compound, space group, system, theory, result
anti-CdCl2-type diyttrium carbide, -, "(11-20) facet, 10.7 Å film", HSE06, DOS near EF (about ±0.2 eV) 0.632 states/eV per atom
Ni3In, P63/mmc, "(0001) surface, 4.2 Å film", r2SCAN, DOS near EF (about ±0.2 eV) 0.822 states/eV per atom; spin polarisation in the vicinity of the Fermi level -53.47 %; maximum local spin moment 0.561 μ_B
Pt5Zn4Zr, P4/mmm, -, r2SCAN+SOC, DOS near EF (about ±0.2 eV) 0.343 states/eV per atom
AgSn, I4/m, "(101) surface, 8.9 Å film", r2SCAN, DOS near EF (about ±0.2 eV) 0.365 states/eV per atom
Co5Ga2Mn, I4/mmm, "(1 0 0) facet, 6.0 Å film", HSE06, DOS near EF (about ±0.2 eV) 0.230 states/eV per atom; spin polarisation in the vicinity of the Fermi level 14.25 %; maximum local spin moment 4.045 μ_B
CuIn, -, "(10-10) slab, about 11 Å thick, with Al for the outermost In", PBEsol, DOS near EF (about ±0.2 eV) 0.464 states/eV per atom
Ag5Au6Sn, -, "(010) slab, about 9 Å thick ({11-20} on the underlying hexagonal axes), with Li for the outermost Ag", PBEsol, DOS near EF (about ±0.2 eV) 0.348 states/eV per atom
Ir3Ge, I4/mcm, "(101) surface, 6.6 Å film", r2SCAN+SOC, DOS near EF (about ±0.2 eV) 0.822 states/eV per atom
Nb2IrAl3, P63/mmc, "(10-10) surface, 13.4 Å film", MS0, DOS near EF (about ±0.2 eV) 0.462 states/eV per atom
Hf3Pd2NiGaAl2, Amm2, "(010) surface, 12.2 Å film", r2SCAN+rVV10, DOS near EF (about ±0.2 eV) 0.560 states/eV per atom
HfPdRhSn, F-43m, "(1 1 0) facet, 4.6 Å film", r2SCAN+SOC, DOS near EF (about ±0.2 eV) 0.711 states/eV per atom
Rh3W, Pmmn, "(0 0 1) facet, 4.7 Å film", HSEsol, DOS near EF (about ±0.2 eV) 0.905 states/eV per atom
Co3Ga, -, "(100) film, about 7 Å thick, with Sn for the outermost Ga", PBEsol, DOS near EF (about ±0.2 eV) 1.431 states/eV per atom; spin polarisation in the vicinity of the Fermi level -67.31 %; maximum local spin moment 1.738 μ_B
AgNiSe3, -, "(010) slab, about 12 Å thick (on the ordered crystal's own axes)", HSE06, DOS near EF (about ±0.2 eV) 0.336 states/eV per atom
Ag2GaSiSr, I4mm, -, vdW-DF2, DOS near EF (about ±0.2 eV) 0.368 states/eV per atom
LaRuFeP2, I-4m2, "(100) surface, 7.8 Å film", PBEsol, DOS near EF (about ±0.2 eV) 0.849 states/eV per atom